[DFT-PBE] AsGaIn3N3 (No. 156), biaxially strained by +1% in the (11-20) plane: calculated E_gap = 0.00 eV
[SevenNet-l3i5 (machine-learned potential)] Cu3S2Se (No. 187), uniaxially strained by -2.4% along [0001]: average volume per atom = 17.8 Å3/atom